Calculated properties

1. Ba2Ni3Ir5 in P6/mmm: r²SCAN (remark: the magnetic order is undecided) net magnetization 0.13 μB per atom
2. Cu3WO5 in Pmma: r2SCAN+U net magnetization 0.00 μB per atom
3. HfMoCo5Zn2Sn in C2/m: r²SCAN net magnetization 0.00 μB per atom
4. Mo3O5 in P2_1/c: r2SCAN+U net magnetization 0.00 μB per atom
5. La4Ti2TcO12 in R-3: r2SCAN+U net magnetization 0.00 μB per atom
6. ordered Mg0.2Hg0.8Se in I-4m2: r2SCAN+rVV10 net magnetization 0.00 μB per atom
7. Pt2NiIn in P4/mmm: r²SCAN (remark: the magnetic order is undecided) net magnetization 0.00 μB per atom
8. Th3Ga2S2 in Immm: r²SCAN net magnetization 0.00 μB per atom